delta2-MoN, -3% uniaxial strain along [0001] by GGA-PBE -> density of states within about 0.2 eV of the Fermi level 0.465 states/eV per atom, mean Fermi velocity 6.876 10⁵ m/s, energy relative to the unstrained cell 19.26 meV/atom, uniaxial stress, positive in tension -19.84 GPa
PtLa2O4 in I4/mmm, no. 139, at 2 GPa by GGA-PBE (remark: doubtful) -> density of states within about 0.2 eV of the Fermi level 0.278 states/eV per atom
Cu3AgTi4 in Amm2, no. 38, +2% biaxial strain in the (001) plane, other dimensions held by GGA-PBE -> density of states within about 0.2 eV of the Fermi level 0.653 states/eV per atom, energy relative to the unstrained cell 10.56 meV/atom, mean in-plane stress, positive in tension 5.102 GPa
Fe3Co in P4/mmm, no. 123 by r²SCAN -> density of states within about 0.2 eV of the Fermi level 0.339 states/eV per atom, mean Fermi velocity 5.580 10⁵ m/s, spin polarisation near the Fermi level -29.14 %, largest spin moment on one atom 2.781 μB
ordered NiGe0.25Si0.75 in Pm, no. 6 by PW91 -> density of states within about 0.2 eV of the Fermi level 0.306 states/eV per atom
InSnO3Br in Pmmm by r²SCAN (remark: doubtful) -> density of states within about 0.2 eV of the Fermi level 0.053 states/eV per atom
face-centered tetragonal In, +3.6% biaxial strain in the (001) plane by GGA-PBE -> density of states within about 0.2 eV of the Fermi level 0.505 states/eV per atom, mean Fermi velocity 13.71 10⁵ m/s, mean in-plane stress, positive in tension 0.455 GPa
Cd2CoTeO6 in Fm-3m, no. 225 by GGA-PBE -> density of states within about 0.2 eV of the Fermi level 0.615 states/eV per atom, spin polarisation near the Fermi level -92.34 %, largest spin moment on one atom 2.518 μB
RuHfN2 in P-6m2, no. 187, on the lattice of HfZrN2 by GGA-PBEsol -> density of states within about 0.2 eV of the Fermi level 0.836 states/eV per atom
InAgTe2 in R3m, no. 160, -0.8% biaxial strain in the (11-20) plane by vdW-DF-cx -> density of states within about 0.2 eV of the Fermi level 0.178 states/eV per atom, mean Fermi velocity 3.490 10⁵ m/s, energy relative to the unstrained cell 0.390 meV/atom, mean in-plane stress, positive in tension -0.279 GPa
TaNBr in Cmmm, no. 65, at 16 GPa by GGA-PBEsol -> density of states within about 0.2 eV of the Fermi level 0.357 states/eV per atom
D022 Pd3V in I4/mmm, no. 139, +1.2% biaxial strain in the (001) plane by GGA-PBEsol -> density of states within about 0.2 eV of the Fermi level 0.830 states/eV per atom, mean Fermi velocity 2.859 10⁵ m/s, spin polarisation near the Fermi level 23.22 %, largest spin moment on one atom 0.368 μB, energy relative to the unstrained cell 3.340 meV/atom, mean in-plane stress, positive in tension 3.228 GPa
half-Heusler MnIrSb in F-43m, no. 216 by rSCAN -> density of states within about 0.2 eV of the Fermi level 0.488 states/eV per atom, mean Fermi velocity 5.211 10⁵ m/s, spin polarisation near the Fermi level 24.97 %, largest spin moment on one atom 3.585 μB
FePd3 in Pm-3m, no. 221, on the lattice of Co3Fe by GGA-PBE -> density of states within about 0.2 eV of the Fermi level 0.943 states/eV per atom, mean Fermi velocity 3.238 10⁵ m/s, spin polarisation near the Fermi level -46.48 %, shear modulus (Hill average) 167.3 GPa, Young's modulus (Hill average) 457.8 GPa, elastic constant C11 693.1 GPa
SnMn3 in P6_3/mmc, no. 194, no spin by PW91 -> density of states within about 0.2 eV of the Fermi level 2.554 states/eV per atom
MoZrN2 in P-6m2, no. 187, at 7.5 GPa by LDA -> density of states within about 0.2 eV of the Fermi level 0.550 states/eV per atom
Ni5Sc in P6/mmm, no. 191, +1.2% biaxial strain in the (10-10) plane by GGA-PBE -> density of states within about 0.2 eV of the Fermi level 1.015 states/eV per atom, spin polarisation near the Fermi level -32.13 %, largest spin moment on one atom 0.371 μB, energy relative to the unstrained cell 3.234 meV/atom, mean in-plane stress, positive in tension 3.404 GPa
Ti2NbMoSi4 in Pmm2 by vdW-DF-cx -> density of states within about 0.2 eV of the Fermi level 0.492 states/eV per atom
TaNi3 in Pmmn, -2.4% uniaxial strain along [010] by GGA-PBE -> density of states within about 0.2 eV of the Fermi level 0.605 states/eV per atom, energy relative to the unstrained cell 7.345 meV/atom, uniaxial stress, positive in tension -8.084 GPa
AlBNAs in Pmm2, no. 25, at 8 GPa by LDA -> density of states within about 0.2 eV of the Fermi level 0.183 states/eV per atom, mean Fermi velocity 8.593 10⁵ m/s
TiFeH2 in Cmmm by GGA-PBEsol (remark: doubtful) -> density of states within about 0.2 eV of the Fermi level 0.699 states/eV per atom
BAlAsSb in Pmm2, no. 25 by WC (remark: doubtful) -> density of states within about 0.2 eV of the Fermi level 0.073 states/eV per atom
Ni3PtGe4 in Pm, no. 6, +0.75% biaxial strain in the (100) plane by optB86b-vdW -> density of states within about 0.2 eV of the Fermi level 0.330 states/eV per atom
InTi2C in P6_3/mmc, no. 194, +2.25% uniaxial strain along [11-20] by r²SCAN -> density of states within about 0.2 eV of the Fermi level 0.290 states/eV per atom
SiC in Pmma, at 2 GPa by GGA-PBE -> density of states within about 0.2 eV of the Fermi level 0.190 states/eV per atom, mean Fermi velocity 8.254 10⁵ m/s
AlGaAu in F-43m, no. 216, on the lattice of CuGaAl by GGA-PBEsol -> density of states within about 0.2 eV of the Fermi level 0.257 states/eV per atom, mean Fermi velocity 12.16 10⁵ m/s, shear modulus (Hill average) 28.68 GPa, Young's modulus (Hill average) 82.56 GPa, elastic constant C11 252.3 GPa, elastic constant C12 214.9 GPa
Al4Ni2NbTa in Cm, no. 8, at 5 GPa by GGA-PBEsol -> density of states within about 0.2 eV of the Fermi level 0.750 states/eV per atom
CoFeBaAs2 in I-4m2, no. 119, +2% biaxial strain in the (001) plane by GGA-PBEsol -> density of states within about 0.2 eV of the Fermi level 0.643 states/eV per atom
ZrGeSb in P4/nmm, no. 129, +4.5% shear strain between [100] and [001] by LDA -> density of states within about 0.2 eV of the Fermi level 0.350 states/eV per atom
Nb2SrBaO6 in P4/mmm, no. 123, at 5 GPa by LDA -> density of states within about 0.2 eV of the Fermi level 0.245 states/eV per atom
TaP in Fm-3m by optB88-vdW -> density of states within about 0.2 eV of the Fermi level 0.691 states/eV per atom
Al6CoNi3 in P3m1, no. 156, on the lattice of Ru3CoAl6 by GGA-PBEsol -> density of states within about 0.2 eV of the Fermi level 0.422 states/eV per atom